DFT results

1. SnAl₂Te (I-42d): PET-OMat-S (machine-learned potential) E_f -0.10 eV atom⁻¹
2. SnPtTa₆ (Pm-3): SevenNet-0 (machine-learned potential) E_f -0.23 eV atom⁻¹
3. Al₇Ir (Cmmm): hybrid DFT (HSE06) E_f -0.27 eV atom⁻¹
4. LiScPtSn (F-43m): MS2 E_f -0.97 eV atom⁻¹
5. SnZnBa (C2/m): hybrid DFT (HSE06) E_f -0.52 eV atom⁻¹
6. Zn₄SnSe₅ (I-4m2): DFT (r2SCAN) E_f -0.66 eV atom⁻¹
7. AlAgBa (P4/nmm): WC E_f -0.26 eV atom⁻¹
8. HgNaRbF₆ (P312): DFT (r2SCAN) E_f -1.88 eV atom⁻¹
9. CuMo₄ (I4/m): hybrid DFT (HSE06) (remark: doubtful: it includes the strain energy of another functional's geometry) E_f 0.31 eV atom⁻¹
10. SrOsIrSe6 (P312): OFR2 E_f -0.46 eV atom⁻¹
11. Ga₂In₂P₃As (Cmm2): r2SCAN+rVV10 E_f -0.39 eV atom⁻¹
12. InB4Sb5 (Imm2): vdW-DF-cx (remark: doubtful: it includes the strain energy of another functional's geometry) E_f 0.42 eV atom⁻¹
13. HgZn₃Se₂STe (Pm): r2SCAN+D4 (remark: doubtful: it includes the strain energy of another functional's geometry) E_f -0.60 eV atom⁻¹
14. Hg₃CdS₃Se (R3m): DFT (PBEsol) E_f -0.30 eV atom⁻¹
15. Al₃CoTa₂ (R-3m): DFT (LDA) E_f -0.42 eV atom⁻¹
16. Hg₃Cd₂STe₄ (R3m): r2SCAN+rVV10 (remark: doubtful: it includes the strain energy of another functional's geometry) E_f -0.32 eV atom⁻¹
17. BeRbSb (P-6m2): DFT (PBEsol) E_f -0.19 eV atom⁻¹
18. TiZrHfTeSe₅ (P1): rVV10 E_f -1.13 eV atom⁻¹
19. BiCdMgLi₂Sb (Pmm2): PET-MAD-S 1.6 (machine-learned potential) E_f -0.52 eV atom⁻¹
20. ZnPb₄S₄Te (Imm2): PET-MAD-S 1.6 (machine-learned potential) E_f -0.46 eV atom⁻¹
21. Ni₂CaBaSi₂ (P4mm): DFT (PBEsol) E_f -0.55 eV atom⁻¹
22. PbGeSe₂ (P4/nmm): DFT (r2SCAN) E_f -0.36 eV atom⁻¹
23. BiMgBaF (P4/nmm): DFT (r2SCAN) E_f -2.10 eV atom⁻¹
24. GaNiAs (F-43m): RPA@r2SCAN E_f -0.28 eV atom⁻¹